A Te_{Pt}× center in 1T-PtTe₂ (27-atom supercell, Te-rich conditions) was studied in PET-OMAD-S (machine-learned potential), where its formation energy E_f equals 0.47 eV.
A neutral Al vacancy (site 2 of 3) in InGa2Al3N6 (Pm) (24-atom cell, from the pure elements) was studied in MACE-MPA-0+D3(BJ) (machine-learned potential), where its formation energy E_f equals 9.26 eV.
Within DFT-PBEsol, a Vac_{Hf}× center in a sheet of HfSTe (36-atom cell, chemical potentials of the pure elements) (remark: doubtful) is found to have a formation energy E_f of 4.42 eV.
A Vac_{Sn}× center in rutile SnO₂ (P4₂/mnm, No. 136) (24-atom supercell, O-rich conditions) was studied in PW91, where its formation energy E_f equals 6.23 eV.